First-principles data

Q: What does MACE-MPA-0 (machine-learned potential) give for B4N3Sb [Pmm2] (remark: doubtful: it includes the strain energy of another functional's geometry)?
A: The E$_{f}$ is -0.07 eV atom⁻¹.

Q: What does PBE give for MoZrN$_{2}$ [P$\bar{3}$m1]?
A: The E$_{f}$ is -0.83 eV atom⁻¹.

Q: What does RPBE give for ScIrSi3 [I4mm]?
A: The E$_{f}$ is -0.59 eV atom⁻¹.

Q: What does PBE+U give for Rb2InFeO4 [P21/m]?
A: The E$_{f}$ is -1.76 eV atom⁻¹.

Q: What does SCAN give for NaICl$_{2}$ [R$\bar{3}$m]?
A: The E$_{f}$ is -1.06 eV atom⁻¹.

Q: What does MACE-MPA-0 (machine-learned potential) give for Sr$_{2}$Rb$_{5}$As$_{3}$ [I4/mmm]?
A: The E$_{f}$ is -0.53 eV atom⁻¹.

Q: What does SevenNet-0 (machine-learned potential) give for LiKSO [P3m1]?
A: The E$_{f}$ is -0.99 eV atom⁻¹.

Task: estimate the r2SCAN result for cubic perovskite potassium tin iodide [Pm$\bar{3}$m].
Answer: E$_{f}$ -1.07 eV atom⁻¹

Q: What does PBEsol give for TaPb$_{2}$ScO$_{6}$ [P4/mmm]?
A: The E$_{f}$ is -2.37 eV atom⁻¹.

Task: estimate the PET-MAD-S 1.6 (machine-learned potential) result for AlB2N3 [P3m1] (remark: doubtful: it includes the strain energy of another functional's geometry).
Answer: E$_{f}$ -0.78 eV atom⁻¹

Q: What does r2SCAN give for calcium nitride fluoride [P$\bar{3}$m1]?
A: The E$_{f}$ is -2.17 eV atom⁻¹.

Q: What does PET-OMat-S (machine-learned potential) give for ordered WSi$_{0.5}$Ge$_{0.5}$ [Pmmm]?
A: The E$_{f}$ is 0.35 eV atom⁻¹.